With LAK on r²SCAN geometries, we obtain for an O atom (bonded to 2 In, 1 Ga and 1 Zn at 1.86 to 2.30 Å) in a-InGaZnO4 model prepared by cooling at 270 K/ps (sample 5, generated by quenching, no defect introduced) (remark: such values missed their lab check; a learned potential made the glass) a nuclear quadrupole coupling constant C_Q of ¹⁷O of -1.92 MHz. Calculations on an O atom (in C2H7HfO3; bonded to H and Hf; accepting an H bond from O) of the adsorbed product of the step O-Hf(OMe)3* + H2O → O-Hf(OH)(OMe)2* + MeOH (earlier: Hf(OMe)4 monomer binds at O-H and loses OMe as MeOH) on (101) surface of α-cristobalite SiO2 with a single-silanol density of 4.9 nm⁻² (adsorption density 0.61 nm⁻²) with PBEsol ΔSCF on r²SCAN+rVV10 geometries (remark: not checked against measurements; the product may have lower forms) yield an O 1s XPS peak shift in binding energy, referenced to O with 2 bonded H neighbours in H2O vapour of -2.18 eV.